Simulation summary

Crystal, Symmetry, Theory, Result
TlMnPuSe₃, Cmcm, r2SCAN+rVV10, absolute local spin moment on Mn including SOC 4.11 μ_B; absolute local spin moment on Pu including SOC 4.64 μ_B
Sc₃Hf₂In₃, Immm, DFT (r2SCAN), absolute local spin moment on Hf including SOC 0.23 μ_B
Tl₂UV₂S₆, C2/m, DFT (r2SCAN), absolute local spin moment on U including SOC 1.49 μ_B; absolute local spin moment on V including SOC 1.91 μ_B; spin contribution to the total magnetic moment with SOC 5.91 μB per formula unit
MnI₂Br₅, I4, r2SCAN+rVV10, absolute local spin moment on Mn including SOC 4.23 μ_B
Cs₂PuBr₄Cl₂, C2/m, r2SCAN+U, absolute local spin moment on Pu including SOC 3.72 μ_B
RaSrCu₃AmO₇, Pmm2, r2SCAN+U, absolute local spin moment on Am including SOC 4.88 μ_B; spin contribution to the total magnetic moment with SOC 0.24 μB per formula unit
TiTaMn₄, F4̄3m, DFT (r2SCAN), absolute local spin moment on Ti including SOC 0.37 μ_B; absolute local spin moment on Mn including SOC 2.23 μ_B
K₅CmMo₄O₁₆, P2/m, DFT (r2SCAN), magnitude of the Cm spin magnetic moment with spin-orbit coupling 6.23 μ_B; spin contribution to the total magnetic moment with SOC 6.83 μB per formula unit
UH₂Br₂, C2/m, r2SCAN+rVV10, absolute local spin moment on U including SOC 1.52 μ_B; spin contribution to the total magnetic moment with SOC 1.91 μB per formula unit
YbCu₃Mn₄O₁₂, Im3̄, r2SCAN+U, absolute local spin moment on Yb including SOC 0.70 μ_B; absolute local spin moment on Cu including SOC 0.67 μ_B; absolute local spin moment on Mn including SOC 2.85 μ_B; spin contribution to the total magnetic moment with SOC 11.09 μB per formula unit
Ti₅TaCo₆, Immm, DFT (r2SCAN), absolute local spin moment on Ti including SOC 0.19 μ_B; absolute local spin moment on Co including SOC 1.43 μ_B; spin contribution to the total magnetic moment with SOC 6.44 μB per formula unit
PdPt₃, Cmmm, DFT (r2SCAN), absolute local spin moment on Pd including SOC 0.00 μ_B; absolute local spin moment on Pt including SOC 0.00 μ_B; spin contribution to the total magnetic moment with SOC 0.00 μB per formula unit
Rb₃PuO₄, P2/c, r2SCAN+U, absolute local spin moment on Pu including SOC 2.59 μ_B; spin contribution to the total magnetic moment with SOC 2.84 μB per formula unit
Na₃Li₃MnI₈, R3̄m, r2SCAN+U+rVV10, absolute local spin moment on Mn including SOC 4.65 μ_B
Cs₃Ag₂UBr₉, P3̄m1, r2SCAN+U, absolute local spin moment on U including SOC 1.88 μ_B
TlMgPuCl₆, P3̄1c, r2SCAN+U, absolute local spin moment on Pu including SOC 4.56 μ_B; spin contribution to the total magnetic moment with SOC 4.86 μB per formula unit
La₃Ni₆Rh₂Pt, R3̄m, DFT (r2SCAN), absolute local spin moment on Ni including SOC 0.34 μ_B; absolute local spin moment on Rh including SOC 0.43 μ_B; spin contribution to the total magnetic moment with SOC 2.30 μB per formula unit
Fe2Pu3N6, I4/mmm, DFT (r2SCAN), absolute local spin moment on Fe including SOC 1.71 μ_B; absolute local spin moment on Pu including SOC 3.76 μ_B; spin contribution to the total magnetic moment with SOC 0.17 μB per formula unit
americium(II) iodide (AmI₂), P2₁/c, r2SCAN+rVV10, absolute local spin moment on Am including SOC 6.57 μ_B; spin contribution to the total magnetic moment with SOC 6.87 μB per formula unit
MnInAlTe₄, I4̄, r2SCAN+rVV10, absolute local spin moment on Mn including SOC 4.37 μ_B
TaVIr2, P4/mmm, DFT (r2SCAN), absolute local spin moment on V including SOC 0.84 μ_B
CmBN2, R-3c, DFT (r2SCAN), magnitude of the Cm spin magnetic moment with spin-orbit coupling 6.29 μ_B
K₅TeO₆, C2/m, DFT (r2SCAN), absolute local spin moment on O including SOC 0.15 μ_B; spin contribution to the total magnetic moment with SOC 1.00 μB per formula unit
Gd₃Fe₄AmO₁₂, Pm, r2SCAN+U, absolute local spin moment on Gd including SOC 6.82 μ_B; absolute local spin moment on Fe including SOC 3.92 μ_B; absolute local spin moment on Am including SOC 5.16 μ_B; spin contribution to the total magnetic moment with SOC 1.14 μB per formula unit